Calculated properties

MgSn4S5 (R-3m, no. 166) by HSE => calculated band gap 0.00 eV